DFT-PBE predicts that Pt₂Co₂Fe (space group I4/mmm) has a magnetic moment of 1.4 μ_B/atom.
PBE+U gives CrCoF₅ (space group Cmcm) a magnetic moment of 0.9 μ_B/atom.
PBE+U predicts that Eu2Mo3Si4 (space group P21/c) has a magnetic moment of 1.5 μ_B/atom.
rev-vdW-DF2 predicts that Fe2PI (space group P3m1) (on the lattice of Mn2PI) has a magnetic moment of 1.4 μ_B/atom.
DFT (LDA) predicts that TaCrN2 (space group P4/mmm) (+1.5% biaxial strain in the (001) plane) has a magnetic moment of 0.6 μ_B/atom.
DFT-r2SCAN predicts that NaGeVO₅ (space group C2/c) has a magnetic moment of 0.0 μ_B/atom.
DFT-PBEsol gives FeCdO₂ (space group P4/mmm) a magnetic moment of 0.8 μ_B/atom.
DFT-r2SCAN predicts that W₃VRb₂O₁₂ (space group Cm) has a magnetic moment of 0.1 μ_B/atom.
DFT-PBEsol predicts that indium manganite (space group R3m) (remark: not the ground state) has a magnetic moment of 0.7 μ_B/atom.
DFT-r2SCAN predicts that VHfSr₃O₇ (space group I4mm) has a magnetic moment of 0.1 μ_B/atom.
DFT-PBE gives IrCo2Pt (space group C2/m) (+1% biaxial strain in the (001) plane) a magnetic moment of 1.1 μ_B/atom.
DFT-r2SCAN predicts that Mo₂VTaSe₈ (space group P6̄m2) has a magnetic moment of 0.1 μ_B/atom.